crystal, theory, energy relative to the quartz analog [kJ/mol per T]
SiO2 GME framework at T = 250 K and p = 1 bar, PBE-D3(BJ), 13.7